{"compound": "rhombohedral Al4CuPt", "space_group": "R-3m, rhombohedral", "system": "neutral C interstitial, 24-atom cell, from the pure elements", "method": "PET-OMat-S (machine-learned potential)", "energy of formation [eV]": 2.31}
{"compound": "monoclinic WGeSi", "space_group": "Cm, monoclinic", "system": "neutral W vacancy (next to 8 Ge and 2 Si), 36-atom cell, from the pure elements", "method": "DFT (PBEsol)", "energy of formation [eV]": 1.78}